Calculated properties

Q: What does HSE06 hybrid DFT give for the F-N pair (F_{O}–N_{O}) in m-ZrO2 (charge +1, spin 1/2, on the O site with 3 Zr at a mean 2.09 Å and the O site with 3 Zr at a mean 2.09 Å, about C1 symmetry, nucleus: Zr with 5 O at 2.04 to 2.23 Å, 1 F at 2.20 Å and 1 N at 2.20 Å, 2.2 Å from the atom with the most spin) (remark: this charge is never the stable one; the isotropic part lacks core polarization)?
A: The ⁹¹Zr anisotropic hyperfine coupling constant b (A∥ = a + 2b) is 0.56 MHz.